Computed values

We ran r²SCAN+rVV10//rev-vdW-DF2 on CCHCHCHCC on the (100) surface of rhodium (remark: the same calculation in rev-vdW-DF2 missed its lab check) and found that its formation energy referenced to gas-phase CH$_{4}$ and H$_{2}$ is 6.19 eV.